Simulation summary

## Ag2Au5 (space group R-3m)
AM05 results
volume: 17.1 Å³/atom

## CrMnSb2O8 (space group Cmmm)
GGA-PBEsol results
net moment: 0.55 μB/atom